As measured, undoped TiCdO3 (phase not stated) has a band gap of 2.8 eV. PBEsol0 predicts that the In_Ti defect in TiCdO3 [#26] (sublattice concentration 1/8) has a computed max. energy gap near EF of 3.588 eV, a computed energy separation between the highest filled and lowest empty states of 0.932 eV, a M_tot per cell of 1 μ_B and a maximum local spin moment of 0.431 μ_B.
r2SCAN meta-GGA gives Cd substituting for Sc (site 2 of 5) in Mg3Sc12Zr [P4/mmm] (1 in 24) a ΔE_sub of -0.05 eV.
TM predicts that the (100) surface of Ni2ZrGe2 [P4/nmm] (3.8 Å film) has an E_vac − EF of 4.50 eV.
DFT (PBEsol) predicts that CuCo4 [#87] has a bulk modulus B of 225 GPa.
r2SCAN meta-GGA gives a slab model of the (10-10) surface of Hf6Sb2As (≈13-Å-thick layer, indices in the ordered crystal's lattice basis) a N(E) within ~0.2 eV of EF of 0.611 states/eV per atom.
GFN1-xTB (tight binding) gives N substituting for C in Ge2Si5C [Amm2] (1 in 4) a N(E) within ~0.4 eV of EF of 0.272 states/eV per atom.
HSE06 hybrid DFT predicts that the (100) surface of SnZr2Mg [#139] (t_film = 6.5 Å) (remark: doubtful: it includes the strain energy of another functional's geometry) has a specific surface energy of 1.40 J/m2.
HSE12 predicts that the V_Sn[0] defect (site 2 of 4) in ordered Sn0.5Ge0.5Se [#8] (supercell of 48 atoms) has a computed energy separation between the highest filled and lowest empty states of 0.000 eV.
HSE06 hybrid DFT gives the (11-20) surface of Cd2KCsP2 [#164] (t_film = 4.4 Å) a ⟨dNN⟩ of 2.692 Å, an extent of the slab's atomic coordinates along the surface normal of 6.921 Å and a separation of the closest pair of atoms of 2.417 Å.
SevenNet-0 (machine-learned potential) gives Ni2PtFe6Mn [#99] a G_Hill of 61.70 GPa, a Hill-averaged Young's modulus of 164.3 GPa, a C11 of 272.5 GPa, a C12 of 93.05 GPa, a C13 of 138.4 GPa and a C33 of 187.4 GPa.
HISS gives the (010) surface of Ni2Ti13 [#2] (t_film = 12.8 Å) (remark: doubtful: it includes the strain energy of another functional's geometry) a specific surface energy of 2.37 J/m2.
DFT-LDA predicts that the (11-20) surface of ZnCd3MgTe5 [#160] (t_film = 4.5 Å) (remark: doubtful: it includes the strain energy of another functional's geometry) has a specific surface energy of 0.37 J/m2.
PBEsol+D3(BJ) predicts that the In_Te[0] defect in In3AgSb2Te2 [#115] (32-atom supercell, referenced to the pure elements) (remark: doubtful: it includes the strain energy of another functional's geometry) has a ΔEf of 1.75 eV.
HSE12 predicts that the (100) surface of CoCu2Sr2O2S2 [#139] (t_film = 7.6 Å) (remark: doubtful: it includes the strain energy of another functional's geometry) has a specific surface energy of 0.70 J/m2.
HSE06 hybrid DFT gives the (11-20) surface of ZnCd4S4Te [#160] (t_film = 6.2 Å) a computed direct gap Eg,dir of 2.495 eV.
HSE06 hybrid DFT predicts that the (10-11) surface of Pt7Ag6 [R-3m] (13.5 Å film) has a computed energy gap of 0.00 eV.